Q: What does PBE give for AlMn₃ (Fm-3m) (remark: not the ground state)?
A: The volume is 11.6 Å³/atom.